aluminium antimonide [F-43m, No. 216], Zn_i at the Al-terminated core of the 30° Shockley partial, Burgers vector 1/6⟨112⟩, line along ⟨110⟩, glide plane (111), core structure: glide set, with its core atoms paired along the line, one defect per 17.5 Å of line
functional: r2SCAN
distance between zinc and its closest atom in the bulk, charge 0: 2.69 Å
Lowdin charge of Zn, bulk defect in charge state 0: 0.83 e
relaxation volume in the bulk, charge state 0: 11.1 Å^3